Calculated properties

compound, symmetry, functional, result
CaSn2, No. 63, DFT-r2SCAN, hyperbolic bandwidth 0.00 eV; chroma C* 10; L* 87; a* 3; b* 9; smallest principal plasma frequency ħω_p 5.00 eV
SrAs2, No. 11, r2SCAN+rVV10, hyperbolic bandwidth 0.00 eV; chroma C* 3; L* 66; a* 3; b* -1; solar-weighted absorptance of a planar surface 63 %
Li5CuIn3, P3m1, DFT-r2SCAN, hyperbolic bandwidth 0.00 eV; chroma C* 19; L* 68; a* 19; b* 0.00; smallest principal plasma frequency ħω_p 4.89 eV
Pd6As, No. 123, DFT-r2SCAN, hyperbolic bandwidth 0.00 eV; chroma C* 3; L* 80; a* 2; b* 2; smallest principal plasma frequency ħω_p 4.32 eV
CsRb2Au5Zn2, Amm2, DFT-r2SCAN, hyperbolic bandwidth 0.00 eV; chroma C* 8; L* 74; a* -8; b* 1; smallest principal plasma frequency ħω_p 1.68 eV
ScAl3B8, No. 191, DFT-r2SCAN, hyperbolic bandwidth 0.00 eV; chroma C* 17; L* 74; a* 7; b* 16; smallest principal plasma frequency ħω_p 5.77 eV
CsCl-type MgHg, -, DFT-r2SCAN, hyperbolic bandwidth 0.00 eV; chroma C* 14; L* 97; a* -6; b* 12; smallest principal plasma frequency ħω_p 9.79 eV
Zr2S, No. 194, r2SCAN+rVV10, hyperbolic bandwidth 0.00 eV; chroma C* 9; L* 77; a* -2; b* 9; smallest principal plasma frequency ħω_p 2.69 eV
Ti2TaMo2S2, No. 139, DFT-r2SCAN, hyperbolic bandwidth 0.18 eV; chroma C* 3; L* 74; a* 3; b* 0.00; smallest principal plasma frequency ħω_p 1.54 eV
Ca2PtAg, No. 225, DFT-r2SCAN, hyperbolic bandwidth 0.00 eV; chroma C* 19; L* 83; a* 0.00; b* 19; smallest principal plasma frequency ħω_p 5.35 eV
Li2Mg2Hg5Cd, P4/mmm, DFT-r2SCAN, hyperbolic bandwidth 0.00 eV; chroma C* 1; L* 93; a* -1; b* 0.00; smallest principal plasma frequency ħω_p 6.83 eV
Ti2GaN, No. 194, DFT-r2SCAN, hyperbolic bandwidth 0.00 eV; chroma C* 4; L* 79; a* -4; b* 2; smallest principal plasma frequency ħω_p 3.60 eV
HfTaB4, No. 191, r2SCAN+rVV10, hyperbolic bandwidth 0.00 eV; chroma C* 11; L* 80; a* -1; b* 11; smallest principal plasma frequency ħω_p 7.12 eV
BaBiPo3, No. 129, DFT-r2SCAN, hyperbolic bandwidth 2.15 eV; chroma C* 10; L* 85; a* -1; b* 10; smallest principal plasma frequency ħω_p 0.15 eV
LuReSi, No. 62, DFT-r2SCAN, hyperbolic bandwidth 0.00 eV; chroma C* 3; L* 76; a* -2; b* 2; smallest principal plasma frequency ħω_p 2.26 eV
CaSn2Sb2Te, No. 129, DFT-r2SCAN, hyperbolic bandwidth 0.12 eV; chroma C* 1; L* 89; a* 0.00; b* -1; smallest principal plasma frequency ħω_p 0.08 eV
Li2PdPt, No. 187, DFT-r2SCAN, hyperbolic bandwidth 1.50 eV; chroma C* 3; b* 3; smallest principal plasma frequency ħω_p 3.15 eV; solar-weighted absorptance of a planar surface 38 %; reflectivity R(λ = 633 nm) 58 %
CaNiOsSi2, No. 119, r2SCAN+rVV10, hyperbolic bandwidth 0.00 eV; chroma C* 10; L* 75; a* 1; b* 10; smallest principal plasma frequency ħω_p 4.09 eV
In4NbMoS4, P-6m2, DFT-r2SCAN, hyperbolic bandwidth 0.27 eV; chroma C* 9; L* 77; a* 7; b* 5; smallest principal plasma frequency ħω_p 1.17 eV
Na8Ni3Ga4, P-3m1, r2SCAN+rVV10, hyperbolic bandwidth 0.00 eV; chroma C* 12; L* 87; a* -1; b* 11; smallest principal plasma frequency ħω_p 2.57 eV
FeSi-type PdAl, -, DFT-r2SCAN, hyperbolic bandwidth 0.00 eV; chroma C* 12; L* 75; a* 11; b* 4; smallest principal plasma frequency ħω_p 4.23 eV
Pd2BiSb, P-6m2, DFT-r2SCAN, hyperbolic bandwidth 0.00 eV; chroma C* 8; L* 86; a* 0.00; b* 8; smallest principal plasma frequency ħω_p 6.61 eV
TlPbTe2Cl2, No. 2, r2SCAN+rVV10, hyperbolic bandwidth 2.09 eV; chroma C* 38; L* 75; a* 6; b* 38; smallest principal plasma frequency ħω_p 0.09 eV
YAu2, No. 139, DFT-r2SCAN, hyperbolic bandwidth 0.00 eV; chroma C* 11; L* 78; a* -1; b* 11; smallest principal plasma frequency ħω_p 4.80 eV
Ca2PtIn, No. 225, DFT-r2SCAN, hyperbolic bandwidth 0.00 eV; chroma C* 19; L* 76; a* 9; b* 16; smallest principal plasma frequency ħω_p 6.90 eV
Pd3Sb, Fm-3m, DFT-r2SCAN, hyperbolic bandwidth 0.00 eV; chroma C* 22; L* 76; a* 5; b* 22; smallest principal plasma frequency ħω_p 7.22 eV
BaSrMg2Rh, No. 59, DFT-r2SCAN, hyperbolic bandwidth 0.00 eV; chroma C* 5; L* 78; a* 2; b* 4; smallest principal plasma frequency ħω_p 2.47 eV
MgPd2Sn, No. 123, DFT-r2SCAN, hyperbolic bandwidth 0.00 eV; chroma C* 26; L* 76; a* 19; b* 18; smallest principal plasma frequency ħω_p 6.41 eV
MgPtP, No. 216, DFT-r2SCAN, hyperbolic bandwidth 0.00 eV; chroma C* 17; L* 62; a* 14; b* 8; smallest principal plasma frequency ħω_p 5.89 eV
ThRu2SiC, No. 63, DFT-r2SCAN, hyperbolic bandwidth 0.00 eV; chroma C* 1; L* 76; a* 0.00; b* -1; smallest principal plasma frequency ħω_p 2.53 eV
Li2CaSi3, No. 13, DFT-r2SCAN, hyperbolic bandwidth 0.00 eV; chroma C* 4; L* 74; a* 1; b* -4; smallest principal plasma frequency ħω_p 1.85 eV
AgSnSb3Te3, No. 160, r2SCAN+rVV10, hyperbolic bandwidth 0.00 eV; chroma C* 1; L* 92; a* 0.00; b* -1; smallest principal plasma frequency ħω_p 1.63 eV